First-principles data

TiTaN (titanium tantalum nitride) (Pmn21, no. 31)
functional: r2SCAN
volume: 12.7 Å^3/atom

Ag2GeSTe2 (Cmc21, no. 36)
functional: r²SCAN+rVV10
net magnetization: 0.00 μB per atom

CuZn3Ni36O40 (copper zinc nickel oxide) (P-1, no. 2)
functional: HSE06
remark: the magnetic order is undecided
largest atomic magnetic moment: 1.69 Bohr magnetons
μ0M: 0.11 T

Sc5Sb4Se (Immm)
functional: r2SCAN
ρ_calc: 5.37 g cm⁻³
energy above the convex hull of competing phases: 11 meV per atom
atomisation energy per atom: 4.53 eV per atom
total DOS at the Fermi energy: 0.27 per eV per atom

AuI3La4O4 (Amm2, no. 38)
functional: the RPA on parting layers (on PBEsol's orbitals, with r²SCAN+rVV10's spacing and relaxation)
exfoliation energy in the random phase approximation: 13.1 meV/Å²

tetragonal perovskite BTO(210)
functional: the study of adsorption in HSE06+D4 (starting from r²SCAN's structures)
HSE06-D4 adsorption energy of OH: 1.38 eV

Sc2C (R-3m), interstitial He
functional: r2SCAN
binding energy of a single interstitial He atom: -1.48 eV
volume change on inserting one He atom: 5.3 Å3
net spin moment change of the simulation cell after inserting one helium atom: -0.14 Bohr magnetons

α-lithium aluminum oxide(10-14)
functional: r²SCAN+rVV10
electron affinity (semilocal DFT): -1.17 eV
depth of the valence band maximum below the vacuum level in semilocal DFT: 6.33 eV

ScZr8Nb7C16 (scandium zirconium niobium carbide) (P-1, no. 2)
functional: r2SCAN
volume: 12.2 Å^3/atom

Tb-Ag-Zn compound Tb2Ag2Zn15 (R-3m, no. 166)
functional: r2SCAN
heat of formation: -0.28 eV per atom

Y-Pt-Zn compound Y4Pt3Zn (Pmm2, no. 25), (001) slab, sites: 2
functional: RPA, on RPBE's structures
adsorption energy ΔE_ads of H at the random-phase approximation (RPA) level: -0.60 eV
ΔE_ads of CO at the RPA level: -1.20 eV
RPA adsorption energy of H relative to that of CO: 0.60 eV

Y2Mo3Ge4 (yttrium molybdenum germanide) (Pnma, no. 62)
functional: r2SCAN
K0: 148 GPa

LiRh2As (lithium rhodium arsenide) (Fm-3m, no. 225), (110) slab
functional: the study of adsorption in HSE06 (starting from r²SCAN's structures)
Ead of H using HSE06: -0.83 eV
E_ads of CO (HSE06): -1.991 eV
ΔE_ads(H) − ΔE_ads(CO) (HSE06): 1.16 eV

La2InTe (Cmcm), neutral In vacancy, In-rich
functional: r²SCAN+rVV10
E_f: 2.43 eV

HfMoAl (Imma), (121) surface
functional: r2SCAN
work function Φ: 4.13 eV

bismuth orthoborate(100) (P21/c, no. 14)
functional: r²SCAN+rVV10
ionization potential (IP): 5.96 eV

Ba2AlSi (barium aluminum silicide) (Amm2, no. 38)
functional: r2SCAN
K0: 29 GPa

ordered Mg0.5Hg0.5S (P-4m2, no. 115)
functional: r²SCAN, without spin-orbit coupling, over all directions
conduction-band effective mass: 0.20 m_0

ordered YSe0.25S0.75 (P63/mmc, no. 194), neutral vacant yttrium site, Y-rich
functional: r2SCAN
E_f: 1.13 eV

ScNiP (scandium nickel phosphide) (Pnma, no. 62), (112) slab, no spin
functional: PBEsol
surface formation energy: 1.85 J m-2

Y-Mg-In compound Y4Mg3In (R-3m, no. 166)
functional: r2SCAN
shear modulus: 31 GPa
Young modulus: 76 GPa

Zr4SnC2 (zirconium tin carbide) (Cmcm, no. 63)
functional: r2SCAN
ρ_calc: 6.93 g cm⁻³
energy above the convex hull of competing phases: 77 meV per atom
atomisation energy per atom: 6.68 eV per atom
total DOS at the Fermi energy: 0.39 per eV per atom

Sr2AgScO4 (strontium silver scandium oxide) (P4/mmm, no. 123), (201) slab
functional: r2SCAN
remark: may be polar
surface formation energy: 0.92 J m-2

FeV2O6 (iron vanadium oxide) (C2/c, no. 15)
functional: r²SCAN+U
heat of formation: -2.19 eV per atom
measured: FeV2O6 (phase not stated): formation enthalpy = -1899 kJ/mol, or -2.187 eV/atom (298 K)